| formula | symmetry | theory | result |
|---|---|---|---|
| CuMgNi | Imma | r2SCAN | density of states within about 0.2 eV of the Fermi level 0.535 states/eV per atom; Drude plasma energy (mean over directions) 5.288 eV; resistivity times mean free path, ρλ (mean over directions) 9.549 10⁻¹⁶ Ω m² |
| MnNbTaW | Imm2 | PBEsol+DMFT | largest lasting moment of a d shell in the paramagnet 0.362 μB; largest instantaneous moment of a d shell 2.032 μB; mass enhancement of the quasiparticles 1.248 |